BEEF-vdW on rescaled rev-vdW-DF2 geometries predicts that one Sb atom filling a single Si vacancy in the uppermost plane of the Co/Si-terminated CoSi (100) facet (remark: the same calculation in rev-vdW-DF2 missed its lab check on pure metals) has a segregation energy (from the like site 4.4 Å deep, negative if this site is favored) of -2.79 eV.
r²SCAN+rVV10 on rescaled rev-vdW-DF2 geometries predicts that W in place of one Si atom 2.7 Å below the Si-terminated IrSi(011) surface (axes b < a < c) (remark: the same calculation in rev-vdW-DF2 missed its lab check on pure metals; a whole plane shifted sideways, so it may depend on the slab's size; reference state: a whole plane shifted sideways, so it may depend on the slab's size) has a segregation energy (from the like site 4.5 Å deep, negative if this site is favored) of -0.21 eV.
PBEsol on rescaled r²SCAN geometries (VASP) predicts that antimony on a silver site at a coherent twin boundary (CTB) on (111) in Ag (silver) (Fm-3m, #225) (remark: not checked against measurements) has a segregation energy (on the site nearest the fault plane, negative if bound) of -0.044 eV.
r²SCAN (VASP) predicts that N on Si's site at the double Shockley stacking fault (6,2) on (0001) in SiC (P63mc) (4H polytype, Zhdanov numbers counted towards the Si face, charge +1) (remark: not checked against measurements; uncertain by about 0.01 eV from the potential step across the fault) has a segregation energy (on the site nearest the fault plane, negative if bound, from the bulk's cubic site, from the side of the polar fault on which the guest's energy is lower) of 0.109 eV and a segregation energy (on the lowest site near the fault, negative if bound, from the bulk's cubic site, from the side of the polar fault on which the guest's energy is lower) of 0.051 eV.
PBEsol on r²SCAN geometries gives Sn substituting for Ru at the I2 intrinsic stacking fault on (0001) in Ru (ruthenium) (P63/mmc, #194) (remark: not checked against measurements; the reference site may not be converged) a segregation energy (on the site nearest the fault plane, negative if bound) of -0.796 eV.
DFT (r2SCAN) predicts that mercury on a zinc site at an I1-type (0001) stacking fault in ZnO (zinc oxide) (P63mc, #186) (q = 0) (remark: not checked against measurements) has a segregation energy (on the site nearest the fault plane, negative if bound) of -0.037 eV and a change in the fault energy per 1% of sites (estimated for a dilute random solution) of -0.3 mJ/m².
PBEsol on r²SCAN geometries predicts that Bi on As's site at the antiphase boundary on (110) in AlAs (F-43m) (after sliding sideways from the ideal structure, charge 0) (remark: not checked against measurements; the reference site may not be converged) has a segregation energy (on the site nearest the fault plane, negative if bound) of -0.403 eV.
PBEsol on r²SCAN geometries gives germanium on a nitrogen site at an I1-type (0001) stacking fault in AlN (aluminum nitride) (P63mc, #186) (q = -1) (remark: not checked against measurements) a segregation energy (on the site nearest the fault plane, negative if bound, from the side of the polar fault on which the guest's energy is lower) of -0.197 eV.
DFT (r2SCAN) predicts that aluminum on a molybdenum site at a coherent twin boundary (CTB) on (112) in Mo (molybdenum) (Im-3m, #229) (remark: not checked against measurements) has a segregation energy (on the site nearest the fault plane, negative if bound) of 0.037 eV and a segregation energy (on the lowest site near the fault, negative if bound) of -0.027 eV.
r²SCAN+rVV10 on rescaled rev-vdW-DF2 geometries gives Ti substituting for one Co atom at a depth of 0.7 Å in Si-terminated CoSi2(111) (remark: the same calculation in rev-vdW-DF2 missed its lab check on pure metals; the thin clean slab is slightly more stable with its upper planes slid; reference state: metastable, as the impurity lies lower away from the site) a segregation energy (from the like site 3.8 Å deep, negative if this site is favored) of -0.65 eV.
HSE06 on r²SCAN geometries predicts that iron on an indium site at a coherent twin boundary (CTB) on (111) in InAs (indium arsenide) (F-43m, #216) (rotation twin, q = 0) (remark: not checked against measurements) has a segregation energy (on the site nearest the fault plane, negative if bound) of -0.009 eV.
r²SCAN (VASP) gives sulfur on a phosphorus site at a coherent twin boundary (CTB) on (111) in BP (boron phosphide) (F-43m, #216) (rotation twin, q = +1) (remark: not checked against measurements; uncertain by about 0.005 eV from the potential step across the fault) a segregation energy (on the site nearest the fault plane, negative if bound, from the side of the polar fault on which the guest's energy is lower) of 0.050 eV and a segregation energy (on the lowest site near the fault, negative if bound, from the side of the polar fault on which the guest's energy is lower) of -0.003 eV.